DFT results

1. bare W(110) versus amorphous Si3N4 with surface densities of 4.3 nm⁻² NH2 and 4.3 nm⁻² NH, initial uptake of bis(cyclopentadienyl)dimethylhafnium after the inhibitor (dimethylamino)trimethylsilane (100 Pa; a layer with a one-molecule gap in each cell wherever it stays), precursor partial pressure 10 Pa: transition-state theory on rev-vdW-DF2//r2SCAN+rVV10 (no better than guessing on published processes) (remark: this method missed its lab check on sticking probabilities; first steps on ideal surfaces, not a film's selectivity; one patch of a glass that a learned potential made; the slab has a lower form; this approach missed its lab check on selectivity; uptake on W(110) may be too high) log10(R_W(110)/R_Si3N4) for uptake at 150 °C 9.5, log10(R_W(110)/R_Si3N4) for uptake at 250 °C 8.2